Calculations on a shorted capacitor of polar (Pca21) Hf0.5Zr0.5O2 (001) between N-ended TiN(111) electrodes (8 cation planes thick, ordered alloy, rock-salt TiN strained to fit the film, abrupt single-domain model, polarization counted from cubic fluorite, with 1/2 O removed for each outermost cation at its top interface, polarized toward the top interface) with LDA on r2SCAN+rVV10 geometries (remark: not checked against measurements; an electrode reconstructed; an electrode reconstructed in the reference capacitor; includes any change in the interface's reconstruction) yield an uncorrected ΔE_red (stoichiometric → reduced interface, vs. O2 at 0 K) of 2.25 eV per O removed.
Calculations on a shorted capacitor of polar (Pca21) Hf0.5Zr0.5O2 (111) between Ir(111) electrodes (6 cation planes thick, ordered alloy, fcc Ir strained to fit the film, abrupt single-domain model, polarization counted from cubic fluorite, with 1/2 O removed for each outermost cation at its top interface, polarized toward the top interface) with LDA on r2SCAN+rVV10 geometries (remark: not checked against measurements; includes any change in the interface's reconstruction) yield an uncorrected ΔE_red (stoichiometric → reduced interface, vs. O2 at 0 K) of 3.37 eV per O removed.
Calculations on the IrO2/o-Hf0.5Zr0.5O2/IrO2 stack in short circuit ((001)-oriented Pca2_1 film, O-terminated (100) electrodes) (8 cation planes thick, ordered alloy, rutile IrO2 strained to fit the film, abrupt single-domain model, polarization counted from cubic fluorite, with 1 O removed for each outermost cation at its top interface, polarized toward the top interface) with RPBE on r2SCAN+rVV10 geometries (remark: not checked against measurements; some inner layers became tetragonal or distorted; an electrode reconstructed; the reference film became distorted at an interface; includes any change in the interface's reconstruction) yield an uncorrected ΔE_red (stoichiometric → reduced interface, vs. O2 at 0 K) of 2.95 eV per O removed.
With PBEsol with a finer k-mesh on r2SCAN+rVV10 geometries, we obtain for a short-circuited W(110)/HfO2(001)/W(110) capacitor with a polar Pca2_1 film (8 cation planes thick, bcc W strained to fit the film, abrupt single-domain model, polarization counted from cubic fluorite, with 1/2 O removed for each outermost cation at its top interface, polarized toward the top interface) (remark: not checked against measurements; includes any change in the interface's reconstruction) an uncorrected ΔE_red (stoichiometric → reduced interface, vs. O2 at 0 K) of 4.55 eV per O removed.